Task: estimate the DFT (r2SCAN) result for Sc5InGa6 [Immm].
Answer: occupation n_3d per Sc atom 1.9, band center ε_3d − EF of occupied Sc states -1.76 eV, occupation n_5s per In atom 1.1, band center ε_5s − EF of occupied In states -5.45 eV, occupation n_5p per In atom 1.9 and band center ε_5p − EF of occupied In states -3.96 eV

Task: estimate the DFT (r2SCAN) result for Ba2NiAuN [P4/mmm].
Answer: modulus of rigidity 29.4 GPa, Young's modulus E 76.3 GPa, Poisson's ratio 0.30, calculated density 7.64 g/cm3, inverse volume compressibility 60.6 GPa and A^U 1.4

Task: estimate the DFT (r2SCAN) result for SrIrN [P42/mmc].
Answer: density of states at the Fermi level 0.26 per eV per atom

Task: estimate the DFT (r2SCAN) result for Mg2Cu3Ga4 [Fmmm].
Answer: real dielectric function ε1(633 nm) -23 and dielectric loss factor ε″ at 633 nm wavelength 37

Task: estimate the r²SCAN+rVV10 result for In2TaF8 [P-1] (remark: metallic, and in good metals electrons carry most of the heat).
Answer: Pugh's ratio B/G 2.84, longitudinal sound velocity 2.80 km/s, sound velocity vT (shear mode) 1.37 km/s, average sound velocity 1.54 km/s, θD 183 K and minimum lattice thermal conductivity κ_min 0.49 W/m·K

Task: estimate the DFT (r2SCAN) result for ZrMnFeP2 [I-4m2].
Answer: electric field gradient (EFG) Vzz at zirconium nuclei -6.06 ×10²¹ V/m², EFG asymmetry parameter η at the Zr site 0.00, magnitude of CQ(Zr) 25.8 MHz, highest ν_NQR(Zr) 7.74 MHz, electric field gradient (EFG) Vzz at manganese nuclei 1.61 ×10²¹ V/m² and EFG asymmetry parameter η at the Mn site 0.00

Q: What does DFT (r2SCAN) give for Zr3Ti2In3 [P63/mcm] (remark: metallic, and in good metals electrons carry most of the heat)?
A: The Pugh's ratio B/G is 1.85, the longitudinal sound velocity is 5.09 km/s, the sound velocity vT (shear mode) is 2.85 km/s, the average sound velocity is 3.18 km/s, the θD is 341 K and the minimum lattice thermal conductivity κ_min is 0.78 W/m·K.

Task: estimate the r²SCAN+rVV10 result for Ca2PdSb2 [C2/m].
Answer: volume-normalized absorption cross section of a small nanosphere in water (400–700 nm) 15 μm²/μm³ and volume-normalized absorption cross section of a small nanosphere in water (700–1350 nm) 8.2 μm²/μm³